Simulation summary

1. a free-standing (100) film of 6 cation layers cut from non-polar orthorhombic (Pbcn) ZrO2, indexed on a 5.0 × 5.6 × 5.2 Å cell, at +3% biaxial strain, bare: HSE06 on r2SCAN+rVV10 geometries (remark: not checked against measurements; the Pbcn crystal isn't quite a minimum; the k-mesh can miss a band edge) ionisation energy (mean of both faces) 8.42 eV, electron affinity (mean of both faces) 2.76 eV, computed band gap (counting any surface states) 5.66 eV
2. a free-standing (101) film of 8 cation layers cut from polar orthorhombic (Pca21) HfO2, polar axis c, with 3 H2O taken up on each face per 36 Å² cell: r2SCAN+rVV10 (remark: the same calculation in HSE06 missed its lab check; it may have no barrier to the lower form; sensitive to the arrangement of H; only metastable; the k-mesh can miss a band edge) ionisation energy (from the bulk band edge, polarization's positive face) 4.43 eV, ionisation energy (from the bulk band edge, polarization's negative face) 7.52 eV
3. vacuum-separated Hf0.5Zr0.5O2 (112) slab containing 8 cation planes and constructed from the tetragonal structure (space group P42/nmc), indexed on a 3.6 × 3.6 × 5.2 Å cell, Hf and Zr in alternate planes, with 1 × (3 O replaced by 2 N) on each face per 37 Å² cell: HSE06 on r2SCAN+rVV10 geometries (remark: this method missed its lab check; it may have no barrier to the lower form; only metastable; the k-mesh can miss a band edge) ionisation energy (from the bulk band edge, face with the higher vacuum level) 6.89 eV, ionisation energy (from the bulk band edge, face with the lower vacuum level) 6.82 eV